Simulation summary

Q: What does GGA-PBEsol give for BaSrSeTe (space group R3m)?
A: The cell volume per atom is 35.6 A^3/atom.

Q: What does HSEsol give for Cd2GeAs4 (space group Pnma)?
A: The calculated widest DOS gap near the Fermi level EF is 0.601 eV and the calculated HOMO-LUMO energy gap ΔEHL is 0.601 eV.

Q: What does GGA-PBEsol give for Cr₂Sn₃Si (space group C2) (remark: not the ground state)?
A: The cell volume per atom is 18.1 A^3/atom.

Q: What does PET-OMAD-S (machine-learned potential) give for Ta₃TiCu₃ (space group P6̄m2)?
A: The formation energy is -0.01 eV per atom.